Simulation summary

La₂TaNbO₈ [C2] by LDA (remark: doubtful: it includes the strain energy of another functional's geometry) => formation energy from the elements -3.58 eV atom⁻¹
GeSeTe [P1] by r²SCAN+D3(BJ) => formation energy from the elements -0.11 eV atom⁻¹
LaCrH6 [R-3m] by r²SCAN (remark: not the ground state) => formation energy from the elements -0.31 eV atom⁻¹
KAlSe2 [I4/mcm] by PBEsol+D3(BJ) (remark: doubtful: it includes the strain energy of another functional's geometry) => formation energy from the elements -1.11 eV atom⁻¹
PdCo₃Ni₄Ge₄ [P3m1] by GGA-PBEsol => formation energy from the elements -0.24 eV atom⁻¹
TaFeNi₂ [I4/mmm] by PET-OMat-S (machine-learned potential) => formation energy from the elements -0.22 eV atom⁻¹
Zr₂VNiGe₂ [P4̄m2] by GGA-PBEsol => formation energy from the elements -0.69 eV atom⁻¹
URh₂Ge₂ [I4/mmm] by SevenNet-0 (machine-learned potential) => formation energy from the elements -0.56 eV atom⁻¹
In4GeO4 [Cmc21] by r²SCAN => formation energy from the elements -1.21 eV atom⁻¹
Mg2Sn2Se3Te [Amm2] by rVV10 => formation energy from the elements -0.59 eV atom⁻¹
In₄N₃P [R3m] by r²SCAN+rVV10 => formation energy from the elements -0.08 eV atom⁻¹
BaFe₄InO₇ [F4̄3m] by GGA-PBEsol (remark: not the ground state) => formation energy from the elements -1.46 eV atom⁻¹
Hg₅ZnSe₃Te₃ [P3m1] by HSE (remark: doubtful: it includes the strain energy of another functional's geometry) => formation energy from the elements -0.34 eV atom⁻¹
Hg₄SSeTe₂ [I4̄] by GGA-PBEsol => formation energy from the elements -0.19 eV atom⁻¹
ScAgSi2 [P4/nmm] by r²SCAN => formation energy from the elements -0.23 eV atom⁻¹
Ta2Ir [I4/mmm] by HSE (remark: doubtful: it includes the strain energy of another functional's geometry) => formation energy from the elements -0.47 eV atom⁻¹
HfIr₂NiGe₂ [P4̄m2] by MACE-MPA-0 (machine-learned potential) => formation energy from the elements -0.33 eV atom⁻¹
Zr₄FeNiBi₂ [Pm] by N12 => formation energy from the elements -0.38 eV atom⁻¹
Ni3AgInBi [P-6m2] by r²SCAN => formation energy from the elements 0.34 eV atom⁻¹
K₂ZrTaC₆ [Fm3̄m] by MACE-MPA-0 (machine-learned potential) => formation energy from the elements 1.57 eV atom⁻¹
Ta₉Ir [C2/m] by vdW-DF-C09 (remark: doubtful: it includes the strain energy of another functional's geometry) => formation energy from the elements -0.17 eV atom⁻¹
wurtzstannite Cu₂ZnSnSe₄ by GGA-PBEsol => formation energy from the elements -0.36 eV atom⁻¹ [observed: Cu2ZnSnSe4 (I-4): formation enthalpy = -391.91 kJ/mol (298 K, calorimetry from elements)]
TaNb₅P₆ [Amm2] by PET-OMat-S (machine-learned potential) => formation energy from the elements -0.98 eV atom⁻¹
AuPSe₂ [Pm] by r²SCAN+rVV10 (remark: doubtful: it includes the strain energy of another functional's geometry) => formation energy from the elements -0.03 eV atom⁻¹